Computed values

Within one-shot HSE06 on r2SCAN+rVV10 orbitals and geometries, a freestanding anatase (I41/amd) TiO$_{2}$ (101) slab with 6 cation layers (2×1 cell, bare, doped with 1 N for O and 1 F for O per 39 Å² cell, dopants in the second cation layer) (remark: not checked against measurements) is found to have a N doping energy relative to HF and NH$_{3}$ as reactants and H$_{2}$O as product of 1.403 eV per N. a free-standing (110) film of 6 cation layers cut from rutile (P42/mnm) GeO2 (2×1 cell, bare, doped with 2 N for O and 1 O vacancy per 36 Å² cell, dopants in the outermost cation layer) was studied in r2SCAN on r2SCAN+rVV10 geometries (remark: not checked against measurements), where its solution energy with NH$_{3}$ consumed and H$_{2}$O released equals 1.634 eV per N and its vacuum-level step change ΔΔE_vac (doped minus undoped, dopant side minus opposite side) equals -0.33 eV.